Calculated properties

Compound & Space group & Theory & Bare conduction-electron plasma energy E$_{p}$ [eV] & Lowest principal unscreened plasma frequency [eV] & First (lowest) plasmon energy [eV] & Opaque-surface solar absorptance α$_{sol}$ [%] & Luminous transmittance of a 10 nm thick film [%] & Energy width ΔE of the hyperbolic window [eV] \\
\hline
SrLaPd$_{2}$Sb$_{2}$ & P$\bar{3}$m1, No. 164 & r2SCAN+rVV10 & 3.41 & 0.52 & 12.42 & 54 & 38 & 0.15 \\